Simulation summary

PET-OMAD-S (machine-learned potential) run on cubic Ti3Ag (Pm-3n, no. 223) finished: ΔHf = 0.00 eV/atom
SevenNet-0 (machine-learned potential) run on hexagonal CaFeRuNi3 (P6/mmm, no. 191), 1 + 1 superlattice finished: ΔHf = 0.04 eV/atom